Simulation summary

Compound, Symmetry, Functional, Remark, Result
MgGeN2, #156, PBEsol+D3, doubtful: it includes the strain energy of another functional's geometry, ΔH_f -0.53 eV atom⁻¹
Ag5PdSn2, #25, r2SCAN meta-GGA, -, crystal density 10.04 g cm⁻³; average nearest-neighbor distance 2.880 Å; a-axis length 4.764 Å; b lattice parameter 5.868 Å; unit-cell parameter c 5.223 Å; Pd-site bond length averaged over the 12 nearest neighbours 2.946 Å